{"formula": "Ba3AgPuS6", "sg": "R-3c", "xc": "r2SCAN+rVV10", "occupied Pu 5f band center relative to the valence band maximum [eV]": -1.52, "sulfur 3p occupation number per atom": 4.9, "occupied S 3p band center relative to the valence band maximum [eV]": -1.86}
{"formula": "Rb3Na2UF9", "sg": "P-3m1", "xc": "r2SCAN+U shifted to the HSE06 gap", "n∞": 1.45, "high-frequency dielectric constant ε∞": 2.10, "n(589 nm)": 1.46, "optical anisotropy Δn in the long-wavelength limit": 0.014, "589 nm birefringence": 0.014, "Abbe coefficient": 77}
{"formula": "HfTi3C2S2", "sg": "P3m1", "xc": "r2SCAN", "hafnium 5d occupation number per atom": 3.0, "titanium 3d occupation number per atom": 2.8, "DOS-weighted average of E − EF over occupied Ti 3d states [eV]": -3.15, "carbon 2p occupation number per atom": 3.4, "DOS-weighted average of E − EF over occupied C 2p states [eV]": -3.72, "sulfur 3p occupation number per atom": 4.6}
{"formula": "In3(BF4)2", "sg": "R-3m, no. 166", "xc": "r2SCAN", "remark": "elastically unstable", "density [g/cm³]": 3.83}
{"formula": "SrNi2Ir3", "sg": "P6/mmm", "xc": "r2SCAN", "colour parameter L*": 85, "a* value": 0.00, "CIELAB b*": -3, "C* value in CIELAB color space": 4}
{"formula": "Hf4InGeC2", "sg": "P-6m2, no. 187", "xc": "r2SCAN", "optical reflectivity R at 450 nm [%]": 46, "optical reflectivity R at 550 nm [%]": 50, "optical reflectivity R at 633 nm [%]": 54, "optical reflectivity R at 650 nm [%]": 54}
{"formula": "Li2TaO3", "sg": "Fddd, no. 70", "xc": "r2SCAN", "tantalum 5d occupation number per atom": 2.8, "occupied Ta 5d band center relative to the valence band maximum [eV]": -5.19, "oxygen 2p occupation number per atom": 5.1, "occupied O 2p band center relative to the valence band maximum [eV]": -5.56}
{"formula": "TaMoIr2", "sg": "P4/mmm", "xc": "r2SCAN", "optical reflectivity R at 450 nm [%]": 54, "optical reflectivity R at 550 nm [%]": 55, "optical reflectivity R at 633 nm [%]": 53, "optical reflectivity R at 650 nm [%]": 52}
{"formula": "PuSnBr5", "sg": "P21/m, no. 11", "xc": "HSE06", "calculated band gap [eV]": 2.80}
{"formula": "Zr6MoSb2", "sg": "P-62m", "xc": "r2SCAN", "zirconium 4d occupation number per atom": 3.1, "DOS-weighted average of E − EF over occupied Zr 4d states [eV]": -1.77, "molybdenum 4d occupation number per atom": 5.4, "DOS-weighted average of E − EF over occupied Mo 4d states [eV]": -2.07, "antimony 5s occupation number per atom": 1.5, "DOS-weighted average of E − EF over occupied Sb 5s states [eV]": -10.23}
{"formula": "stetindite (CeSiO4)", "xc": "r2SCAN shifted to the HSE06 gap", "index of refraction at 589 nm for light polarized perpendicular to the c-axis": 2.20, "real part of the refractive index for E ∥ c at 589 nm": 2.25}
{"formula": "Y3MgZn2", "sg": "P4/mmm, no. 123", "xc": "r2SCAN", "Y 4d partial density of states at the Fermi level per eV per Y atom": 1.25, "Zn 3d partial density of states at the Fermi level per eV per Zn atom": 0.020}
{"formula": "Sr2Ag(AsO4)2", "sg": "C2/m, no. 12", "xc": "r2SCAN", "mean Ag spin magnetic moment including the spin polarization it induces [μB]": 1}
{"formula": "CsPuCl5", "sg": "C2/c, no. 15", "xc": "r2SCAN+rVV10", "saturation magnetization [T]": 0.21}
{"formula": "EuFe2AsN", "sg": "Cmcm, no. 63", "xc": "HSE06", "calculated band gap [eV]": 0.00}
{"formula": "RbAcGeO4", "sg": "P21/m, no. 11", "xc": "r2SCAN", "atomic volume [Å^3/atom]": 19.4}